Simulation summary

Calculations on the (111) B2 MgSc surface (space group Pm-3m, no. 221) (half a layer of Mg termination above Sc) with r²SCAN yield an outward relaxation of surface Mg atoms relative to the slab center of -0.20 angstrom.
With r²SCAN, we obtain for the (10-12) N3ScY2 surface (space group P-3m1, no. 164) (N3ScY2 termination above N3ScY2) an outward relaxation of surface Y atoms relative to the slab center of 0.01 angstrom and an outward relaxation of surface Sc atoms relative to the slab center of -0.21 angstrom.
With r²SCAN, we obtain for the (001) surface of EuCu2Sn2 (space group C2/m) (ending in Sn over Cu) an outward relaxation of surface Sn atoms relative to the slab center of -0.23 angstrom.
With r²SCAN, we obtain for the (010) MgNiSc surface (space group Cmcm, no. 63) (Mg termination above Sc) an outward relaxation of surface Mg atoms relative to the slab center of -0.05 angstrom.
With r²SCAN, we obtain for the (210) surface of cubic LaTiO3 (space group Pm-3m) (ending in half a plane of TiO2 over LaO) an outward relaxation of surface Ti atoms relative to the slab center of -0.18 angstrom.
With r²SCAN, we obtain for the (111) MgNZr3 surface (space group Pm-3m, no. 221) (half a layer of N termination above MgZr3) an outward relaxation of surface N atoms relative to the slab center of -0.53 angstrom.
With r²SCAN, we obtain for the (100) LaN4PZn2 surface (space group I-42m, no. 121) (2 N termination above LaZn2P) an outward relaxation of surface N atoms relative to the slab center of -0.07 angstrom.
Calculations on the (100) surface plane of usovite (Al2Ba2CaF14Mg) (F termination above Ba) with r²SCAN yield an outward relaxation of surface F atoms relative to the slab center of -0.02 angstrom.
Calculations on the (100) alpha-niobium subcarbide surface (space group Pnma, no. 62) (Nb termination above C) with r²SCAN yield an outward relaxation of surface Nb atoms relative to the slab center of -0.20 angstrom.
With r²SCAN, we obtain for the (116) surface of In2AlP3 (space group I-4m2) (ending in In2AlP3 over In2AlP3) an outward relaxation of surface In atoms relative to the slab center of -0.39 angstrom and an outward relaxation of surface Al atoms relative to the slab center of -0.52 angstrom.
Calculations on the (100) AlAu2 surface (space group Pnnm, no. 58) (2 Au termination above Au, 2 Au and 2 Al) with r²SCAN yield an outward relaxation of surface Au atoms relative to the slab center of 0.18 angstrom.
Calculations on the (010) surface of LiHSeO3 (space group P212121) (ending in O over O and LiH) with r²SCAN yield an outward relaxation of surface O atoms relative to the slab center of -1.28 angstrom.
With r2SCAN+rVV10, we obtain for the (001) surface plane of thallium tetrathiophosphate (Tl3PS4) (space group Pnma, no. 62) (S termination above 2 Tl) an outward relaxation of surface S atoms relative to the slab center of 0.06 angstrom.
Calculations on the (101) alpha-AlBO4Pb surface (O termination above B, Pb, 2 O, Pb and O) with r²SCAN yield an outward relaxation of surface O atoms relative to the slab center of -0.93 angstrom.
Calculations on the (010) IrZr surface (space group Cmcm, no. 63) (Zr termination above Ir) with r²SCAN yield an outward relaxation of surface Zr atoms relative to the slab center of -0.16 angstrom.
With r2SCAN+rVV10, we obtain for the (130) AuRbSe3U surface (space group Cmcm, no. 63) (Au termination above Rb) an outward relaxation of surface Au atoms relative to the slab center of -0.50 angstrom.